r2SCAN shifted to the HSE06 gap run on InCdIO₆ (space group P3̄1c) finished: long-wavelength index of refraction = 1.93, ion-clamped dielectric constant = 3.74, refractive index at a wavelength of 589 nm = 1.98, double refraction at long wavelengths = 0.049, birefringence Δn at 589 nm = 0.045, Abbe no. = 28
r2SCAN shifted to the HSE06 gap run on AgInHfS3 (space group Cmcm) finished: long-wavelength index of refraction = 3.20, ion-clamped dielectric constant = 10.2, refractive index at a wavelength of 589 nm = 3.56, double refraction at long wavelengths = 0.533, birefringence Δn at 589 nm = 0.564, direct-transition absorption onset at α = 1 × 10⁴ cm⁻¹ = 1.37 eV
r2SCAN+rVV10 shifted to the HSE06 gap run on C₁₁H₁₂N₄S₂ (space group P1̄) finished: long-wavelength index of refraction = 1.94, ion-clamped dielectric constant = 3.78, refractive index at a wavelength of 589 nm = 2.10, double refraction at long wavelengths = 0.679, birefringence Δn at 589 nm = 0.956, direct-transition absorption onset at α = 1 × 10⁴ cm⁻¹ = 2.91 eV
r2SCAN shifted to the HSE06 gap run on ZrTh₂Ca₃N₆ (space group C2/m) finished: long-wavelength index of refraction = 2.61, ion-clamped dielectric constant = 6.79, refractive index at a wavelength of 589 nm = 3.02, double refraction at long wavelengths = 0.193, birefringence Δn at 589 nm = 0.493, direct-transition absorption onset at α = 1 × 10⁴ cm⁻¹ = 2.12 eV